DFT results

DFT (PBEsol) run on hexagonal ScAgGa (space group P-6m2, #187), under uniaxial strain of -0.75% in the [1-100] direction finished: DOS near EF (about ±0.2 eV) = 0.726 states/eV per atom, average Fermi velocity = 4.314 10⁵ m/s, E_strain = 0.487 meV/atom, uniaxial normal stress (compression negative) = -1.239 GPa